Simulation summary

| crystal | symmetry | theory | result |
|---|---|---|---|
| PdNiNa$_2$F$_8$ | Cmmm | r²SCAN+U | EFG tensor eigenvalue V$_{zz}$ for Na 1.17 ×10²¹ V/m²; (V$_{xx}$ − V$_{yy}$)/V$_{zz}$ at the Na site 0.59; magnitude of e²qQ/h at the Na site 2.95 MHz; maximum sodium nuclear quadrupole resonance (NQR) frequency 1.56 MHz; EFG tensor eigenvalue V$_{zz}$ for Ni -14.8 ×10²¹ V/m²; (V$_{xx}$ − V$_{yy}$)/V$_{zz}$ at the Ni site 0.05 |
| UKRb$_2$Cl$_6$ | C2/m | r²SCAN+U | EFG tensor eigenvalue V$_{zz}$ for Rb -2.23 ×10²¹ V/m²; (V$_{xx}$ − V$_{yy}$)/V$_{zz}$ at the Rb site 0.55; magnitude of e²qQ/h at the Rb site 7.21 MHz; maximum rubidium nuclear quadrupole resonance (NQR) frequency 3.78 MHz; EFG tensor eigenvalue V$_{zz}$ for K -0.71 ×10²¹ V/m²; (V$_{xx}$ − V$_{yy}$)/V$_{zz}$ at the K site 0.23 |